Computed values

PdIn14Ge6S28 (P1, no. 1) by r2SCANh → magnetic moment 0.00 Bohr magnetons per atom
Ba3Cr4P4 (I4/mmm, no. 139) by r2SCAN+rVV10 → maximum on-site magnetic moment 2.89 μ_B, magnetisation μ_0M 0.00 T, magnitude of the spin polarization at the Fermi level 0.00 %, ferromagnetic stabilization energy relative to the lowest competing magnetic order -203 meV per magnetic atom